Computed values

rhombohedral CsRbBr2Cl4 (R-3m), superlattice with a 2 + 2 repeat; DFT-r2SCAN; conduction-band effective mass: 1.24 m0
LaYZn2As2O2 (P21/m), 2 + 2 superlattice; DFT-PBEsol; conduction-band effective mass: 0.24 m0
monoclinic SrAgBiS3 (P2_1/m); DFT-PBEsol (remark: doubtful); conduction-band effective mass: 0.34 m0
MgSiO3 post-perovskite (Cmcm); DFT-PBEsol; conduction-band effective mass: 0.38 m0